Computed values

Task: estimate the SOGGA result for the (10-11) surface of Au3Ag2In3 (space group P63/mcm) (11.0 Å film) (remark: doubtful: it includes the strain energy of another functional's geometry).
Answer: surface energy 0.98 J/m2

Task: estimate the PET-OMat-S (machine-learned potential) result for a (1 0 0) slab of LaAuN (space group P4/nmm) (t_film = 9.1 Å).
Answer: surface energy 1.08 J/m2

Task: estimate the PET-MAD-S 1.6 (machine-learned potential) result for a (0 1 0) slab of Fr4RbBr5 (space group Immm) (t_film = 7.3 Å).
Answer: surface energy 0.09 J/m2

Q: What does HISS give for the (101) surface of BaAl2Te4 (space group P4/nbm) (5.2 Å film) (remark: doubtful: it includes the strain energy of another functional's geometry)?
A: The surface energy is 0.23 J/m2.

Task: estimate the r2SCAN meta-GGA result for a (0 1 0) slab of Rb2In2As2O (space group C2/m) (t_film = 10.7 Å).
Answer: surface energy 0.55 J/m2

Task: estimate the r2SCAN meta-GGA result for a (1 1 0) slab of BaPdZnSb2 (space group P4/nmm) (t_film = 7.1 Å) (remark: doubtful: it includes the strain energy of another functional's geometry).
Answer: surface energy 0.63 J/m2

Task: estimate the DFT (PBEsol) result for a (11-20) slab of AgInSe2 (silver indium selenide) (space group R-3m) (t_film = 7.9 Å).
Answer: surface energy 0.45 J/m2

Task: estimate the MACE-MPA-0 (machine-learned potential) result for a (10-10) slab of Ti6Pb2O (space group P-3m1) (t_film = 5.1 Å).
Answer: surface energy 1.18 J/m2

Task: estimate the HSE06 hybrid DFT result for the (001) surface of RbAuBr4 (space group P21/c) (8.7 Å film).
Answer: surface energy 0.05 J/m2

Task: estimate the HISS result for a (1 0 0) slab of Co2B (dicobalt boride) (space group I4/mcm) (t_film = 7.4 Å) (remark: doubtful: it includes the strain energy of another functional's geometry).
Answer: surface energy 1.78 J/m2

Task: estimate the r2SCAN-L result for a (0 1 0) slab of CsGaCl3 (space group P-1) (t_film = 19.9 Å) (remark: doubtful: it includes the strain energy of another functional's geometry).
Answer: surface energy 0.13 J/m2

Q: What does HSE06 hybrid DFT give for a (1 0 1) slab of Co3PdNi2 (space group P4/mmm) (t_film = 4.9 Å) (remark: doubtful: it includes the strain energy of another functional's geometry)?
A: The surface energy is 1.67 J/m2.

Task: estimate the r2SCAN meta-GGA result for a (11-20) slab of Sr2NiCuP2 (space group P-6m2) (t_film = 5.9 Å).
Answer: surface energy 1.10 J/m2

Q: What does r2SCAN meta-GGA give for a (11-20) slab of Ir3Co (space group R-3m) (t_film = 6.7 Å) (remark: doubtful)?
A: The surface energy is 2.87 J/m2.

Q: What does DFT (PBEsol) give for a (0 1 0) slab of AgCuO2 (space group P2_1/c) (t_film = 4.9 Å)?
A: The surface energy is 1.01 J/m2.

Task: estimate the EAM (force field) result for the (100) surface of Au3Ag5 (space group I-4m2) (8.1 Å film).
Answer: surface energy 1.01 J/m2

Task: estimate the DFT (PBEsol) result for a (0 1 0) slab of AgCuNiSn (space group Ama2) (t_film = 13.4 Å).
Answer: surface energy 1.00 J/m2

Task: estimate the DFT (PBEsol) result for a (1 0 0) slab of Pt3Au2Cu4 (space group C2/m) (t_film = 8.0 Å).
Answer: surface energy 1.91 J/m2

Task: estimate the r2SCAN meta-GGA result for a (11-20) slab of hexagonal tantalum diboride (t_film = 7.7 Å).
Answer: surface energy 2.28 J/m2

Q: What does DFT (PBEsol) give for a (1 1 0) slab of Sr2OsH6 (space group Fm-3m) (t_film = 5.3 Å)?
A: The surface energy is 0.71 J/m2.

Q: What does HSEsol give for a (1 1 0) slab of W5Mo4 (space group I4/mmm) (t_film = 13.3 Å) (remark: doubtful: it includes the strain energy of another functional's geometry)?
A: The surface energy is 3.68 J/m2.

Task: estimate the r2SCAN meta-GGA result for a (1 0 0) slab of Zn4STe3 (space group I-42m) (t_film = 5.9 Å).
Answer: surface energy 0.30 J/m2

Q: What does PET-OMat-S (machine-learned potential) give for a (0 1 0) slab of RhPtGe2 (space group Pmn2_1) (t_film = 11.1 Å)?
A: The surface energy is 1.62 J/m2.

Task: estimate the DFT (PBEsol) result for a (1 1 0) slab of TiNb (space group P4/nmm) (t_film = 9.2 Å).
Answer: surface energy 2.10 J/m2